We ran DFT (r2SCAN) on Ba2Cu2Cd2S5 [#12] (-2% [001] uniaxial strain) and found that its static k value is 14. We ran DFT (PBEsol) on InGa3AlN5 [#44] (remark: doubtful) and found that its static k value is 11. We ran DFT (r2SCAN) on LiAgCaPbBr6 [#146] and found that its static k value is 12. When KGeP [R3m] is calculated with DFT (PBEsol) (remark: doubtful), the static k value is 12. We ran DFT (PBEsol) on Mg2GaPN4 [#31] (+0.8% equibiaxial strain in (001)) and found that its static k value is 9. When AlRhF6 [R-3] is calculated with DFT (PBEsol), the static k value is 5. We ran DFT (r2SCAN) on BeZn3S4 [#215] (+1.6% [001] uniaxial strain) and found that its static k value is 8. When Li2SnGeBr6 [#146] is calculated with DFT (PBEsol), the static k value is 22.